Computed values

- SrGaSiH (P3m1), +2% biaxial strain in the (0001) plane, other dimensions held: DFT (PBEsol) shortest Sr–neighbor distance in the first coordination shell 2.480 Å, distance from strontium to the furthest atom in its first coordination sphere 2.480 Å